{"compound": "aminated m-HfO2(001) with 3.8 bridging NH2/nm² and 3.8 bridging OH/nm²", "system": "surface Hf atom (bonded to 5 O and N, and to O of the adsorbate; 1.2 Å below the adsorbate-free surface's top heavy atom) beside intact adsorbed EtOH, 0.95 nm⁻² coverage", "method": "HSE06 ΔSCF on r²SCAN+rVV10 geometries", "remark": "its lab check passed, but had no case like this; the surface is metastable, as it has a lower form; its calibration, in a metal, may not carry over; less sure for a transition metal in a compound", "Hf 4f7/2 core ionization energy (relative to the vacuum level of the surface with no adsorbate, calibrated using one experimental peak) [eV]": 20.62}